When CsF$_6$GeK in P6$_3$mc, hexagonal is calculated with r²SCAN, the mass per unit volume is 3.89 g/cc, the energy above the convex hull of competing phases is 14 meV per atom and the cohesive energy is 4.18 eV per atom.
We ran r²SCAN on YCo2 in I41/amd and found that its mass per unit volume is 6.58 g/cc, its energy above the convex hull of competing phases is 80 meV per atom, its cohesive energy is 4.58 eV per atom and its total DOS at the Fermi energy is 0.73 per eV per atom.